{"formula": "polar orthorhombic (Pca21) HfO2 with Ce on 6.25% of the cation sites", "case": "(111) film at -2% biaxial strain, one quasi-random Hf30Ce2O64 cell, uniform polarization reversal through the tetragonal structure", "xc": "r2SCAN+rVV10", "remark": "not checked against measurements; the tetragonal structure is distorted", "energy barrier for polarization reversal [meV per formula unit]": 62.9, "E_reversed − E_initial (dopants fixed in place) [meV per formula unit]": 8.9, "c-axis spontaneous polarization, half the polarization change on switching [μC/cm²]": 55.6, "out-of-plane spontaneous polarization [μC/cm²]": 33.2}
{"formula": "wurtzite GaN alloyed with Gd at 8.33% of the cation sites", "case": "(0001) thin film, in-plane biaxial strain 0%, one Ga₄₄Gd₄N₄₈ quasirandom supercell, homogeneous ferroelectric switching along the path through the planar h-BN-like configuration", "xc": "r2SCAN meta-GGA", "remark": "not checked against measurements", "energy barrier for polarization reversal [meV per formula unit]": 503.8, "E_reversed − E_initial (dopants fixed in place) [meV per formula unit]": 0.5}
{"formula": "wurtzite ZnO alloyed with Mg at 16.7% of the cation sites", "case": "(0001) film biaxially strained by +1%, one Zn₄₀Mg₈O₄₈ SQS, P reversal in 48 f.u., lowest path found, path unconstrained", "xc": "r2SCAN+rVV10", "remark": "not checked against measurements", "energy barrier for polarization reversal [meV per formula unit]": 60.0}
{"formula": "polar orthorhombic (Pca21) HfO2 with La on 3.12% of the cation sites and Ta on 3.12% of the cation sites", "case": "stress-free, one quasi-random Hf30LaTaO64 cell, uniform polarization reversal with oxygen crossing the cation planes, through Pbcm", "xc": "r2SCAN+rVV10", "remark": "not checked against measurements", "energy barrier for polarization reversal [meV per formula unit]": 160.4, "E_reversed − E_initial (dopants fixed in place) [meV per formula unit]": 0.3, "c-axis spontaneous polarization, half the polarization change on switching [μC/cm²]": 68.0}
{"formula": "Ca and V co-doped wurtzite AlN (16.7% and 8.33% of cation sites, respectively)", "case": "zero external stress, single Al₃₆Ca₈V₄N₄₈ SQS cell, concerted ferroelectric switching via layered hexagonal geometry", "xc": "DFT-LDA", "remark": "not checked against measurements", "energy barrier for polarization reversal [meV per formula unit]": 173.7, "E_reversed − E_initial (dopants fixed in place) [meV per formula unit]": 18.5, "c-axis spontaneous polarization, half the polarization change on switching [μC/cm²]": 127.1}
{"formula": "wurtzite Al₀.₈₃Sc₀.₁₇N alloyed with Lu at 4.17% of the cation sites", "case": "zero stress, single Al₃₈Sc₈Lu₂N₄₈ SQS, lowest-energy unconstrained switching path found, 48 f.u. reversed", "xc": "DFT-LDA", "remark": "not checked against measurements", "energy barrier for polarization reversal [meV per formula unit]": 74.2}
{"formula": "V-substituted orthorhombic Pca2_1 ZrO₂ (V on 12.5% of cation sites) compensated by vacancies on 3.12% of cation sites", "case": "mechanically free, single SQS configuration Zr₂₇V₄O₆₄, uniform polarization flip, spacer layers turn polar and polar layers turn into spacers", "xc": "DFT (PBEsol)", "remark": "not checked against measurements", "energy barrier for polarization reversal [meV per formula unit]": 51.2, "E_reversed − E_initial (dopants fixed in place) [meV per formula unit]": 21.6, "c-axis spontaneous polarization, half the polarization change on switching [μC/cm²]": 44.4}
{"formula": "wurtzite-structure Zn₀.₆₇Mg₀.₃₃O with 2.08% cation-site occupancy by tin and 2.08% charge-compensating metal-site vacancies", "case": "zero external stress, single Zn₃₀Mg₁₆SnO₄₈ SQS cell, concerted ferroelectric switching via layered hexagonal geometry", "xc": "r2SCAN+rVV10", "remark": "not checked against measurements", "energy barrier for polarization reversal [meV per formula unit]": 20.8, "E_reversed − E_initial (dopants fixed in place) [meV per formula unit]": 2.2, "c-axis spontaneous polarization, half the polarization change on switching [μC/cm²]": 72.8}
{"formula": "polar orthorhombic (Pca21) ZrO2 with Sc on 6.25% of the cation sites and compensating vacancies on 1.56% of the O sites", "case": "(001) film at +1% biaxial strain, one quasi-random Zr30Sc2O63 cell, uniform polarization reversal with oxygen crossing the cation planes, through Pbcm", "xc": "DFT-LDA", "remark": "not checked against measurements", "energy barrier for polarization reversal [meV per formula unit]": 132.7, "E_reversed − E_initial (dopants fixed in place) [meV per formula unit]": 1.5, "c-axis spontaneous polarization, half the polarization change on switching [μC/cm²]": 66.6}
{"formula": "wurtzite GaN alloyed with Er at 41.7% of the cation sites", "case": "zero stress, single Ga₂₈Er₂₀N₄₈ SQS, lowest-energy unconstrained switching path found, 48 f.u. reversed", "xc": "r2SCAN meta-GGA", "remark": "not checked against measurements", "energy barrier for polarization reversal [meV per formula unit]": 52.2}
{"formula": "polar orthorhombic (Pca21) ZrO2 with La on 3.12% of the cation sites and Nb on 3.12% of the cation sites", "case": "stress-free, one quasi-random Zr30LaNbO64 cell, uniform polarization reversal with oxygen crossing the cation planes, through Pbcm", "xc": "DFT (PBEsol)", "remark": "not checked against measurements", "energy barrier for polarization reversal [meV per formula unit]": 128.9, "E_reversed − E_initial (dopants fixed in place) [meV per formula unit]": 0.4, "c-axis spontaneous polarization, half the polarization change on switching [μC/cm²]": 66.7}
{"formula": "polar orthorhombic Hf₀.₂₅Zr₀.₇₅O₂ (space group 29) with a cation-site Ce fraction of 6.25%", "case": "zero stress, one Zr₂₃Hf₇Ce₂O₆₄ SQS supercell, coherent switching path through the t-phase", "xc": "r2SCAN meta-GGA", "remark": "not checked against measurements", "energy barrier for polarization reversal [meV per formula unit]": 40.1, "E_reversed − E_initial (dopants fixed in place) [meV per formula unit]": 2.5, "c-axis spontaneous polarization, half the polarization change on switching [μC/cm²]": 49.3}
{"formula": "Mg-doped polar orthorhombic Hf₀.₅Zr₀.₅O₂ (Pca2₁) with Mg on 3.12% of cation sites and charge-compensating vacancies on 1.56% of O sites", "case": "(001) film biaxially strained by 0%, one Zr₁₆Hf₁₅MgO₆₃ SQS, P reversal in 32 f.u., lowest path found, path unconstrained", "xc": "DFT (PBEsol)", "remark": "not checked against measurements; the path passes a structure below both polar states", "energy barrier for polarization reversal [meV per formula unit]": 29.8}
{"formula": "polar orthorhombic (Pca21) HfO2 with Be on 3.12% of the cation sites and compensating vacancies on 1.56% of the O sites", "case": "stress-free, one quasi-random Hf31BeO63 cell, uniform polarization reversal with the polar and spacer layers swapping roles", "xc": "r2SCAN+rVV10", "remark": "not checked against measurements; another path to the same state is lower", "energy barrier for polarization reversal [meV per formula unit]": 87.2}
{"formula": "wurtzite GaN alloyed with Y at 16.7% of the cation sites", "case": "(0001) thin film, in-plane biaxial strain +1%, one Ga₄₀Y₈N₄₈ quasirandom supercell, homogeneous ferroelectric switching along the path through the planar h-BN-like configuration", "xc": "r2SCAN+rVV10", "remark": "not checked against measurements", "energy barrier for polarization reversal [meV per formula unit]": 402.8, "E_reversed − E_initial (dopants fixed in place) [meV per formula unit]": 2.0}
{"formula": "polar orthorhombic ZrO₂ (space group 29) with a cation-site Ti fraction of 6.25%", "case": "(111) film biaxially strained by +2%, one Zr₃₀Ti₂O₆₄ SQS, P reversal in 32 f.u., lowest path found, path unconstrained", "xc": "r2SCAN+rVV10", "remark": "not checked against measurements", "energy barrier for polarization reversal [meV per formula unit]": 13.7}
{"formula": "polar orthorhombic (Pca21) ZrO2 with Y on 6.25% of the cation sites, Sc on 6.25% of the cation sites and compensating vacancies on 3.12% of the O sites", "case": "stress-free, one quasi-random Zr28Y2Sc2O62 cell, uniform polarization reversal with oxygen crossing the cation planes, through Pbcm", "xc": "HSE06 on r2SCAN+rVV10 geometries", "remark": "not checked against measurements; a more distorted form of the stress-free polar phase is lower", "energy barrier for polarization reversal [meV per formula unit]": 170.0}
{"formula": "Ga-doped polar orthorhombic ZrO₂ (Pca2₁) with Ga on 12.5% of cation sites and charge-compensating vacancies on 3.12% of O sites", "case": "zero stress, single Zr₂₈Ga₄O₆₂ SQS, lowest-energy unconstrained switching path found, 32 f.u. reversed", "xc": "r2SCAN+rVV10", "remark": "not checked against measurements; the polar phase is strongly distorted; the saddle is unconfirmed; may be too low", "energy barrier for polarization reversal [meV per formula unit]": 61.4}
{"formula": "polar orthorhombic Hf₀.₅Zr₀.₅O₂ (space group 29) with a cation-site Ce fraction of 6.25%", "case": "(001) film biaxially strained by -3%, one Hf₁₅Zr₁₅Ce₂O₆₄ SQS, P reversal in 32 f.u., lowest path found, path unconstrained", "xc": "r2SCAN meta-GGA", "remark": "not checked against measurements; the path passes a structure below both polar states", "energy barrier for polarization reversal [meV per formula unit]": 33.3}
{"formula": "wurtzite Al₀.₆₇Sc₀.₃₃N alloyed with La at 8.33% of the cation sites", "case": "zero external stress, single Al₂₈Sc₁₆La₄N₄₈ SQS cell, concerted ferroelectric switching via layered hexagonal geometry", "xc": "HSE06 on r2SCAN+rVV10 geometries", "remark": "not checked against measurements", "energy barrier for polarization reversal [meV per formula unit]": 147.9}
{"formula": "Pca2₁ ZrO₂ with 3.12% La on cation sites and 1.56% F on anion sites", "case": "zero stress, single Zr₃₁LaO₆₃F SQS, lowest-energy unconstrained switching path found, 32 f.u. reversed", "xc": "DFT (PBEsol)", "remark": "not checked against measurements; its saddle is one of uniform reversal", "energy barrier for polarization reversal [meV per formula unit]": 35.9}
{"formula": "polar orthorhombic HfO₂ (space group 29) with a cation-site Ti fraction of 6.25%", "case": "biaxially strained (-3%) (001) film, single Hf₃₀Ti₂O₆₄ SQS, coherent polarization reversal through the tetragonal structure", "xc": "HSE06 on r2SCAN+rVV10 geometries", "remark": "not checked against measurements; the tetragonal structure is no minimum here, so the path may pass by others", "energy barrier for polarization reversal [meV per formula unit]": 89.5}
{"formula": "polar o-phase of ZrO₂ (Pca2_1) with Ge substituting 6.25% of the cations and 1.56% of the O sites left vacant without charge compensation", "case": "zero stress, one Zr₃₀Ge₂O₆₃ SQS supercell, coherent switching path through the t-phase", "xc": "DFT (PBEsol)", "remark": "not checked against measurements", "energy barrier for polarization reversal [meV per formula unit]": 25.4, "E_reversed − E_initial (dopants fixed in place) [meV per formula unit]": 21.4, "c-axis spontaneous polarization, half the polarization change on switching [μC/cm²]": 43.6}
{"formula": "Pca2₁ Hf₀.₅Zr₀.₅O₂ with 3.12% Al on cation sites and 1.56% F on anion sites", "case": "mechanically free, single SQS configuration Zr₁₆Hf₁₅AlO₆₃F, uniform polarization flip, spacer layers turn polar and polar layers turn into spacers", "xc": "r2SCAN meta-GGA", "remark": "not checked against measurements; another path to the same state is lower", "energy barrier for polarization reversal [meV per formula unit]": 59.8}